Computed values

Task: estimate the DFT (r2SCAN) result for YZr2N3 [I4/mmm] (ε_biax = +0.5% in the (001) plane).
Answer: minimum optical phonon frequency ω_min at the Γ point (imaginary modes negative) 176.6 1/cm

Q: What does DFT (PBEsol) give for Y2Ni2Ga [Immm] (ε_biax = +0.75% in the (001) plane)?
A: The minimum optical phonon frequency ω_min at the Γ point (imaginary modes negative) is 128.2 1/cm.